Calculated properties

## nitrided SiO2 film on the Si(110) substrate, Si atom (bonded to 4 Si at 2.36 Å; 8.6 Å into the Si from the interface) in a stack
HSE results
remark: one small model of the interface
IAO partial charge on Si in the ground state: 0.00 e